DFT results

crystal & space group & system & theory & remark & result \\
\hline
ScFe$_6$Ge$_4$ & No. 166 & substitutional Al impurity at the Ge site ($\mathrm{Al_{Ge}}$) (10-fold site), substitution level 1/16 & r2SCAN & not the ground state & density of states within about 0.4 eV of the Fermi level 0.487 states/eV per atom; spin polarisation near the Fermi level -18.41 %; net spin moment of the cell 62.34 μB; largest spin moment on one atom 2.784 μB \\
NbMoCo$_6$ & No. 25 & substitutional Fe impurity at the Mo site ($\mathrm{Fe_{Mo}}$), substitution level 1/4 & r2SCAN & - & density of states within about 0.4 eV of the Fermi level 0.840 states/eV per atom; spin polarisation near the Fermi level -40.41 %; net spin moment of the cell 30.17 μB; largest spin moment on one atom 3.059 μB \\
TaW$_2$Mo$_2$ & No. 166 & - & PBEsol & - & elastic constant C33 436.0 GPa; elastic constant C44 138.2 GPa; Poisson's ratio (Hill average) 0.305; longitudinal speed of sound in a polycrystal 5.394 km/s; transverse speed of sound in a polycrystal 2.856 km/s; elastic Debye temperature 378.1 K \\
Mg2CuInSe4 & Cm & neutral In vacancy, 32-atom cell & r2SCAN & - & mean outward shift of the defect site's first shell of neighbours -0.063 Å; largest shift of a host atom 0.195 Å \\
Y$_2$IrSi$_2$ & No. 12 & substitutional Ge impurity at the Si site ($\mathrm{Ge_{Si}}$) (next to 1 Ir, 1 Si and 7 Y), substitution level 1/12 & r2SCAN+rVV10 & - & substitution energy -0.13 eV \\
BeZn$_2$SSe$_2$ & No. 44 & - & sX-LDA & - & computed smallest direct gap 2.883 eV \\
NbMo2ReS8 & No. 44 & neutral niobium self-interstitial, 24-atom cell, chemical potentials of the pure elements & SevenNet-l3i5+D3(BJ) (machine-learned potential) & doubtful: the cells may differ in a second way, such as a distortion that only some of them made, so their differences needn't come from the stated change & defect formation energy -1.57 eV \\
MnFe$_2$Ni$_3$(101) surface & No. 123 & 9.5 Å thick film & SCAN+rVV10 & - & density of states within about 0.2 eV of the Fermi level 0.606 states/eV per atom; spin polarisation near the Fermi level -40.06 %; largest spin moment on one atom 3.815 μB \\
Ca$_3$Mg$_4$(0001) surface & No. 176 & 10.9 Å thick film & PET-OMat-S (machine-learned potential) & - & surface energy 0.48 J/m2 \\
SrTl$_2$SnCl$_6$ & No. 146 & neutral missing Tl atom ($\mathrm{v_{Tl}}$) (site 2 of 2), 30-atom simulation cell, with respect to the elemental phases & r2SCAN & - & defect formation energy 2.02 eV \\
La$_2$IrRhB$_2$N$_2$(001) surface & No. 115 & 15.0 Å thick film & r2SCAN+SOC & - & work function 1.84 eV \\
Mg$_2$AuAg & No. 123 & neutral Mg on the Au site ($\mathrm{Mg_{Au}}$), 32-atom simulation cell, with respect to the elemental phases & PBEsol & - & defect formation energy 1.13 eV \\